Calculated properties

Within PBEsol, MnNi₂In (Fm3̄m) is found to have a theoretical band gap of 0.00 eV.